Relaxed structures from a DFT study of CH2OH adsorbed on Si-terminated HfSi(210) (axes b < c < a)

They can include metastable forms and reference structures, such as a clean host or a free molecule. Learned potentials proposed many of the starting structures, and made any amorphous part.

A slab (CH3Hf24OSi24), relaxed in rev-vdW-DF2 with the first 20 atoms held:
53
Lattice="11.48 0 0 -4.7718 9.3161 0 0 0 22.5" pbc="T T F"
Si 0.788 1.233 6
Si 4.815 4.577 6
Si -1.598 5.891 6
Si 2.429 9.235 6
Hf 9.566 1.217 6.156
Hf 3.223 2.393 6.156
Hf 7.18 5.875 6.156
Hf 0.837 7.051 6.156
Hf 6.514 2.595 6.669
Hf 0.172 3.771 6.669
Hf 4.129 7.253 6.669
Hf -2.214 8.428 6.669
Si 4.923 0.411 6.825
Si 8.95 3.754 6.825
Si 2.537 5.069 6.825
Si 6.564 8.412 6.825
Si 2.329 3.303 8.543
Si 7.395 4.618 8.543
Si -0.057 7.961 8.543
Si 5.009 9.276 8.543
Hf 4.693 4.633 8.741
Hf 0.733 1.121 8.758
Hf -1.66 5.772 8.771
Hf 2.303 9.263 8.76
Hf 4.027 1.328 9.216
Hf 9.177 2.484 9.249
Hf 1.653 5.993 9.248
Hf 6.789 7.147 9.245
Si 6.457 2.527 9.336
Si 0.066 3.767 9.348
Si -2.314 8.422 9.346
Si 4.07 7.189 9.408
Si 4.893 3.23 11.155
Hf 2.218 3.335 11.174
Hf -0.138 7.988 11.182
Hf 4.955 9.236 11.175
Hf 7.264 4.568 11.282
Si -0.171 2.099 11.358
Si -2.543 6.755 11.376
Si 2.576 7.968 11.383
Hf 1.607 0.139 11.606
Hf 6.741 1.234 11.604
Hf -0.798 4.76 11.627
Hf 4.462 5.84 11.778
Si 6.683 7.379 11.984
Si 4.013 1.188 12.072
Si 8.998 2.591 12.063
Si 1.608 5.846 12.06
C 5.985 4.71 13.506
H 5.783 3.681 13.824
O 4.803 5.531 13.913
H 6.849 5.126 14.046
H 4.149 4.965 14.366

A slab (CH3Hf24OSi24), relaxed in rev-vdW-DF2 with the first 20 atoms held:
53
Lattice="11.48 0 0 -4.7718 9.3161 0 0 0 22.5" pbc="T T F"
Si 0.788 1.233 6
Si 4.815 4.577 6
Si -1.598 5.891 6
Si 2.429 9.235 6
Hf 9.566 1.217 6.156
Hf 3.223 2.393 6.156
Hf 7.18 5.875 6.156
Hf 0.837 7.051 6.156
Hf 6.514 2.595 6.669
Hf 0.172 3.771 6.669
Hf 4.129 7.253 6.669
Hf -2.214 8.428 6.669
Si 4.923 0.411 6.825
Si 8.95 3.754 6.825
Si 2.537 5.069 6.825
Si 6.564 8.412 6.825
Si 2.329 3.303 8.543
Si 7.395 4.618 8.543
Si -0.057 7.961 8.543
Si 5.009 9.276 8.543
Hf 0.735 1.112 8.748
Hf 4.685 4.619 8.758
Hf -1.648 5.766 8.758
Hf 2.298 9.273 8.75
Hf 4.024 1.339 9.245
Hf 9.173 2.484 9.242
Si 6.447 2.531 9.347
Si 0.078 3.76 9.349
Hf 1.643 5.998 9.25
Hf 6.797 7.162 9.28
Si 4.067 7.194 9.365
Si -2.309 8.422 9.361
Hf 2.229 3.329 11.187
Hf 7.351 4.511 11.177
Hf -0.153 7.987 11.177
Hf 4.961 9.198 11.182
Si -0.159 2.068 11.335
Si -2.538 6.71 11.27
Si 4.938 3.322 11.364
Si 2.545 7.98 11.35
Hf 6.73 1.245 11.614
Hf -0.809 4.737 11.623
Hf 4.297 5.882 11.621
Hf 1.594 0.097 11.696
Si 3.995 1.195 12.063
Si 9.022 2.537 12.051
Si 1.577 5.836 12.072
Si 6.581 7.154 12.197
O -3.461 8.916 13.853
C 7.362 7.592 13.953
H -3.361 6.85 14.251
H -2.732 9.011 14.492
H 6.575 7.667 14.72

A slab (CH3Hf24OSi24), relaxed in rev-vdW-DF2 with the first 20 atoms held:
53
Lattice="11.48 0 0 -4.7718 9.3161 0 0 0 22.5" pbc="T T F"
Si 0.788 1.233 6
Si 4.815 4.577 6
Si -1.598 5.891 6
Si 2.429 9.235 6
Hf 9.566 1.217 6.156
Hf 3.223 2.393 6.156
Hf 7.18 5.875 6.156
Hf 0.837 7.051 6.156
Hf 6.514 2.595 6.669
Hf 0.172 3.771 6.669
Hf 4.129 7.253 6.669
Hf -2.214 8.428 6.669
Si 4.923 0.411 6.825
Si 8.95 3.754 6.825
Si 2.537 5.069 6.825
Si 6.564 8.412 6.825
Si 2.329 3.303 8.543
Si 7.395 4.618 8.543
Si -0.057 7.961 8.543
Si 5.009 9.276 8.543
Hf 4.693 4.626 8.731
Hf 0.736 1.115 8.756
Hf -1.652 5.769 8.768
Hf 2.301 9.268 8.759
Hf 4.034 1.339 9.227
Hf 1.643 5.994 9.242
Hf 6.789 7.144 9.242
Si 6.459 2.532 9.348
Hf 9.182 2.488 9.257
Si 0.073 3.764 9.346
Si -2.31 8.425 9.343
Si 4.079 7.181 9.406
Hf 2.224 3.344 11.167
Si 4.92 3.282 11.211
Hf -0.14 8.004 11.178
Hf 4.966 9.223 11.176
Hf 7.354 4.537 11.32
Si -0.153 2.093 11.359
Si -2.532 6.76 11.358
Si 2.57 7.98 11.373
Hf 1.603 0.119 11.614
Hf 6.739 1.24 11.61
Hf -0.794 4.757 11.618
Hf 4.379 5.871 11.8
Si 6.67 7.333 11.976
Si 4.005 1.201 12.055
Si 9.041 2.537 12.073
Si 1.602 5.859 12.07
O 6.807 4.683 13.528
C 5.384 5.057 13.75
H 4.867 4.157 14.126
H 7.107 3.998 14.154
H 5.374 5.821 14.55

A slab (CH3Hf24OSi24), relaxed in rev-vdW-DF2 with the first 20 atoms held:
53
Lattice="11.48 0 0 -4.7718 9.3161 0 0 0 22.5" pbc="T T F"
Si 0.788 1.233 6
Si 4.815 4.577 6
Si -1.598 5.891 6
Si 2.429 9.235 6
Hf 9.566 1.217 6.156
Hf 3.223 2.393 6.156
Hf 7.18 5.875 6.156
Hf 0.837 7.051 6.156
Hf 6.514 2.595 6.669
Hf 0.172 3.771 6.669
Hf 4.129 7.253 6.669
Hf -2.214 8.428 6.669
Si 4.923 0.411 6.825
Si 8.95 3.754 6.825
Si 2.537 5.069 6.825
Si 6.564 8.412 6.825
Si 2.329 3.303 8.543
Si 7.395 4.618 8.543
Si -0.057 7.961 8.543
Si 5.009 9.276 8.543
Hf 2.301 9.268 8.745
Hf 0.742 1.105 8.764
Hf 4.686 4.611 8.756
Hf -1.651 5.764 8.757
Hf 1.64 5.995 9.236
Hf 4.044 1.33 9.271
Hf 9.177 2.484 9.251
Si 0.078 3.755 9.343
Hf 6.79 7.142 9.256
Si 6.454 2.523 9.368
Si 4.065 7.185 9.353
Si -2.305 8.412 9.357
Hf 2.217 3.333 11.175
Hf 7.357 4.524 11.184
Hf -0.159 7.964 11.166
Hf 4.967 9.184 11.192
Si 4.927 3.332 11.285
Si 2.543 7.984 11.339
Si -0.158 2.068 11.357
Si -2.552 6.719 11.354
Hf 1.54 0.049 11.623
Hf -0.804 4.734 11.617
Hf 4.337 5.894 11.619
Hf 6.751 1.241 11.699
Si 9.046 2.543 12.061
Si 1.587 5.842 12.053
Si 6.622 7.188 12.073
Si 3.907 1.163 12.184
O 6.207 1.099 13.904
C 4.762 1.457 13.938
H 6.302 0.16 14.156
H 4.74 2.513 14.24
H 4.278 0.844 14.713

A slab (CH3Hf24OSi24), relaxed in rev-vdW-DF2 with the first 20 atoms held:
53
Lattice="11.48 0 0 -4.7718 9.3161 0 0 0 22.5" pbc="T T F"
Si 0.788 1.233 6
Si 4.815 4.577 6
Si -1.598 5.891 6
Si 2.429 9.235 6
Hf 9.566 1.217 6.156
Hf 3.223 2.393 6.156
Hf 7.18 5.875 6.156
Hf 0.837 7.051 6.156
Hf 6.514 2.595 6.669
Hf 0.172 3.771 6.669
Hf 4.129 7.253 6.669
Hf -2.214 8.428 6.669
Si 4.923 0.411 6.825
Si 8.95 3.754 6.825
Si 2.537 5.069 6.825
Si 6.564 8.412 6.825
Si 2.329 3.303 8.543
Si 7.395 4.618 8.543
Si -0.057 7.961 8.543
Si 5.009 9.276 8.543
Hf 4.686 4.611 8.739
Hf 0.736 1.107 8.759
Hf -1.643 5.763 8.766
Hf 2.301 9.271 8.753
Hf 4.026 1.335 9.232
Hf 9.178 2.485 9.257
Hf 1.656 5.989 9.267
Hf 6.789 7.14 9.255
Si -2.31 8.411 9.344
Si 6.451 2.527 9.352
Si 0.084 3.756 9.36
Si 4.066 7.181 9.367
Hf 2.234 3.313 11.175
Hf 7.359 4.526 11.192
Hf -0.169 7.992 11.172
Hf 4.973 9.187 11.181
Si 4.936 3.319 11.326
Si 2.542 7.99 11.273
Si -0.161 2.064 11.356
Si -2.541 6.726 11.363
Hf 1.586 0.077 11.618
Hf 6.727 1.235 11.616
Hf -0.841 4.71 11.627
Hf 4.365 5.896 11.695
Si 3.977 1.185 12.047
Si 9.011 2.531 12.075
Si 6.657 7.204 12.069
Si 1.53 5.821 12.197
O 3.789 5.954 13.853
C 2.331 6.193 13.957
H 2.169 7.238 14.259
H 4.293 6.482 14.498
H 1.935 5.506 14.721
